Calculated properties

monoclinic HfO2 in P21/c, Al on Hf's site next to In on Hf's site, charge -1, spin 1/2, about C1 symmetry, nucleus: Hf with 7 O at 2.03 to 2.28 Å, 3.68 Å from the atom with the most spin by HSE06 (remark: this charge is never the stable one; the isotropic part lacks core polarization) => principal ¹⁷⁷Hf hyperfine value (smallest in size) -1.82 MHz, principal ¹⁷⁷Hf hyperfine value (middle in size) -4.50 MHz, principal ¹⁷⁷Hf hyperfine value (largest in size) -4.84 MHz